Computed values

compound & case & functional & remark & result \\
\hline
[Cr(NO3)(H2O)5]²⁺(aq) ⇌ [Cr(NO3)(OH)(H2O)4]⁺(aq) + H⁺(aq) & ligand, in any protonation state: nitrate & PBE0-D3(BJ)/SMD//B3LYP-D4 with no outer waters and a literature proton hydration energy & the same calculation in ωB97M-V/SMD missed its lab check; the method's mean absolute error on like measurements is 4.1 log units; a structure keeps a stray imaginary mode & pK_a at 25 °C -1.1 \\
the aqueous equilibrium [Au(C2O4)(H2O)2]⁺ ⇌ [Au(C2O4)(OH)(H2O)] + H⁺ & ligand, in any protonation state: oxalate & PBE0-D3(BJ)/SMD//B3LYP-D4 with 12 explicit outer waters & the same calculation in ωB97M-V/SMD missed its lab check; the method's mean absolute error on like measurements is 2.2 log units & pK_a at 25 °C -1.7 \\
loss of H⁺ from the neutral complex [Au(CH2N5)(H2O)] to give [Au(CH2N5)(OH)]⁻ in water & ligand, in any protonation state: 5-aminotetrazolate & ωB97M-V/SMD//B3LYP-D4 with no outer waters and a literature proton hydration energy & this method missed its lab check; the method's mean absolute error on like measurements is 4.1 log units & pK_a at 25 °C 4.0; standard Gibbs energy of reaction (ΔrG°) at 25 °C 22.9 kJ/mol \\
the aqueous equilibrium [Sr(C6H4O2)(H2O)6] ⇌ [Sr(C6H4O2)(OH)(H2O)5]⁻ + H⁺ & ligand, in any protonation state: catecholate & ωB97M-V/SMD//B3LYP-D4 with 12 explicit outer waters & this method missed its lab check; the method's mean absolute error on like measurements is 1.6 log units; a species often fell apart among outer waters & pK_a at 25 °C 14.4; standard Gibbs energy of reaction (ΔrG°) at 25 °C 82.2 kJ/mol \\
reaction [Zr(C2O4)(H2O)6]²⁺ ⇌ [Zr(C2O4)(OH)(H2O)4]⁺ + H2O + H⁺ in aqueous solution & ligand, in any protonation state: oxalate & ωB97M-V/SMD//B3LYP-D4 with 12 explicit outer waters & this method missed its lab check; the method's mean absolute error on like measurements is 1.6 log units & pK_a at 25 °C -0.4; standard Gibbs energy of reaction (ΔrG°) at 25 °C -2.2 kJ/mol \\
deprotonation of [B(C6H6O7)(OH)(H2O)] in water to give [B(C6H5O7)(OH)]⁻, H2O and H⁺ & ligand, in any protonation state: citrate & ωB97M-V/SMD//B3LYP-D4 with 12 explicit outer waters plus a DLPNO-CCSD(T) correction found without them & the same calculation in ωB97M-V/SMD missed its lab check; the method's mean absolute error on like measurements is 1.9 log units & pK_a at 25 °C 1.7 \\
ionization equilibrium [Zn(CH2N5)(H2O)5]⁺ ⇌ H⁺ + [Zn(CH2N5)(OH)(H2O)3] + H2O in aqueous media & ligand, in any protonation state: 5-aminotetrazolate & LC-ωPBE-D3(BJ)/SMD//B3LYP-D4 with no outer waters and a literature proton hydration energy & the same calculation in ωB97M-V/SMD missed its lab check; the method's mean absolute error on like measurements is 4.1 log units & pK_a at 25 °C 8.8 \\
[Fe(C2H8N2)(H2O)4]²⁺(aq) ⇌ [Fe(C2H8N2)(OH)(H2O)3]⁺(aq) + H⁺(aq) & ligand, in any protonation state: ethylenediamine & ωB97M-V/SMD//B3LYP-D4 with no outer waters and a literature proton hydration energy & this method missed its lab check; the method's mean absolute error on like measurements is 4.1 log units & pK_a at 25 °C 8.6; standard Gibbs energy of reaction (ΔrG°) at 25 °C 49.0 kJ/mol \\
deprotonation of [CeF3(H2O)4] in water to give [CeF3(OH)(H2O)2]⁻, H2O and H⁺ & - & PBE0-D3(BJ)/SMD//B3LYP-D4 with no outer waters and a literature proton hydration energy & the same calculation in ωB97M-V/SMD missed its lab check; the method's mean absolute error on like measurements is 4.1 log units & pK_a at 25 °C 14.1 \\
dissociation of [Te(C4H3O6)(OH)4]⁻ into [Te(C4H2O6)(OH)4]²⁻ and H⁺ in water & ligand, in any protonation state: L-tartrate & ωB97M-V/C-PCM//B3LYP-D4 with no outer waters and a literature proton hydration energy & the same calculation in ωB97M-V/SMD missed its lab check & pK_a at 25 °C 2.1 \\
[Hg(C2H7NO)(H2O)3]²⁺ = [Hg(C2H7NO)(OH)]⁺ + 2 H2O + H⁺ (aqueous) & ligand, in any protonation state: ethanolamine & r2SCAN-D4/SMD//B3LYP-D4 with 12 explicit outer waters & the same calculation in ωB97M-V/SMD missed its lab check; the method's mean absolute error on like measurements is 2.6 log units & pK_a at 25 °C 1.1 \\
aqueous deprotonation reaction [Fe(CH2N5)(H2O)5]⁺ → [Fe(CH2N5)(OH)(H2O)4] + H⁺ & ligand, in any protonation state: 5-aminotetrazolate & ωB97M-V/C-PCM//B3LYP-D4 with no outer waters and a literature proton hydration energy & the same calculation in ωB97M-V/SMD missed its lab check & pK_a at 25 °C 7.2 \\
aqueous reaction [As(C2O4)(OH)4]⁻ → [AsO2(C2O4)(OH)]²⁻ + H2O + H⁺ & ligand, in any protonation state: oxalate & ωB97M-V/C-PCM//B3LYP-D4 with no outer waters and a literature proton hydration energy & the same calculation in ωB97M-V/SMD missed its lab check & pK_a at 25 °C 14.9 \\
aqueous reaction [CeF4(H2O)3]⁻ → [CeF4(OH)(H2O)]²⁻ + H2O + H⁺ & - & ωB97M-V/SMD//B3LYP-D4 with 12 explicit outer waters & this method missed its lab check; the method's mean absolute error on like measurements is 1.6 log units & pK_a at 25 °C 12.6; standard Gibbs energy of reaction (ΔrG°) at 25 °C 72.0 kJ/mol \\
H⁺ release from [Ce(C2H5NO2)(OH)(H2O)5]³⁺ to form [CeO(C2H5NO2)(H2O)5]²⁺ in aqueous solution & ligand, in any protonation state: glycinate & PBE0-D3(BJ)/SMD//B3LYP-D4 with no outer waters and a literature proton hydration energy & the same calculation in ωB97M-V/SMD missed its lab check; the method's mean absolute error on like measurements is 4.1 log units & pK_a at 25 °C -1.1 \\
the aqueous equilibrium [Mn(C6H4O2)(H2O)4] ⇌ [Mn(C6H4O2)(OH)(H2O)2]⁻ + H2O + H⁺ & ligand, in any protonation state: catecholate & ωB97M-V/SMD//B3LYP-D4 with no outer waters and a literature proton hydration energy & this method missed its lab check; the method's mean absolute error on like measurements is 4.1 log units & pK_a at 25 °C 11.4; standard Gibbs energy of reaction (ΔrG°) at 25 °C 65.2 kJ/mol \\